DFT results

WRuCoNi [Pmmm] / DFT (LDA) / magnetic moment per atom: 0.13 μB/atom
Sn$_{2}$VS$_{3}$Se$_{3}$ [P3m1], pressurized to 1 GPa / DFT-HSE06 / magnetic moment per atom: 0.11 μB/atom
CdZn2HgSTe3 [Amm2] / DFT-r2SCAN / crystallographic density D$_{x}$: 6.082 g/cm^3 / nearest-neighbor distance averaged over all atoms: 2.571 Å / unit-cell parameter a: 4.373 Å / unit-cell edge length b: 8.643 Å / cell length c: 12.41 Å / mean bond length at the Hg site for 4-fold coordination: 2.773 Å
Na$_{3}$CrMo$_{2}$O$_{6}$ [C2/m] / DFT-PBEsol (remark: not the ground state) / arithmetic mean of the Voigt and Reuss shear moduli: 79.77 GPa / modulus of elasticity (Hill average): 202.3 GPa / maximum local spin moment: 2.257 Bohr magnetons / Hill-averaged Poisson ratio: 0.268 / v$_{L}$ (polycrystal): 6.729 km s⁻¹ / transverse sound velocity v$_{t}$ of the polycrystalline aggregate: 3.788 km s⁻¹
LiPbBr3 [P21/m] / optB88-vdW / cell volume per atom: 32.1 A^3/atom
MgAg$_{2}$SnS$_{4}$ [I-4] / DFT-PBEsol / C$_{33}$: 72.60 GPa / C$_{44}$: 21.31 GPa / Hill-averaged Poisson ratio: 0.383 / v$_{L}$ (polycrystal): 4.315 km s⁻¹ / transverse sound velocity v$_{t}$ of the polycrystalline aggregate: 1.882 km s⁻¹ / Debye characteristic temperature from elastic data: 221.8 K
Ti$_{3}$LiAl$_{2}$ [Cmmm] / DFT-HSE06 / lowest zone-center optical phonon frequency (negative if imaginary): 189.7 cm-1
ZnSbP [I212121], on the lattice of ZnAsP / MACE-MPA-0 (machine-learned potential) (remark: without LO-TO splitting) / maximum zone-center phonon frequency (no LO-TO splitting): 304 cm-1
B4N3P [Cm], -0.5% biaxial strain in the (001) plane / GFN1-xTB (tight binding) / cell volume per atom: 7.3 A^3/atom
Sc$_{2}$SnO$_{5}$ [Cmc2$_{1}$] / HSE12 / calculated band gap: 3.93 eV
LaTlS$_{2}$ [R-3m] / DFT-r2SCAN (remark: without LO-TO splitting) / maximum zone-center phonon frequency (no LO-TO splitting): 243 cm-1
HfGeSe [P4/nmm] / DFT-PBEsol / C$_{44}$: 85.19 GPa / Hill-averaged Poisson ratio: 0.234 / v$_{L}$ (polycrystal): 4.786 km s⁻¹ / transverse sound velocity v$_{t}$ of the polycrystalline aggregate: 2.819 km s⁻¹ / Debye characteristic temperature from elastic data: 353.1 K